Simulation summary

ωB97X-D3(BJ) gives gaseous Sb4⁺ (doublet, cation of: tetraantimony) a Hirshfeld charge per Sb atom of 0.25 e and a spin population (Hirshfeld) of each antimony atom of 0.25.